Calculated properties

HSE06 (VASP, on relaxed structures, arrangements: 3) run on O migration along the Si⁰–Si²⁺–O path at the Si(001)/SiO2 interface under +2.0% strain (model B, entry 35, Si–Si bond length 2.42 Å, Si–O–Si bond angle 145°) finished: reaction energy of the hop = 5.98 eV